## hexagonal CdSe
DFT (r2SCAN) results
lowest Γ-point phonon frequency excluding acoustic modes (imaginary reported as negative): 33.94 cm-1

## CNbTa in P2/m
DFT (LDA) results
ΔHf: -0.58 eV atom⁻¹

## Mg6S3SeTe2 in P31m
PET-OMAD-S (machine-learned potential) results
remark: without LO-TO splitting
maximum zone-center phonon frequency (no LO-TO splitting): 335 cm-1

## AgBr2K in P-3m1, under biaxial strain of +0.75% in the (0001) plane
DFT-PBEsol results
εs: 8.4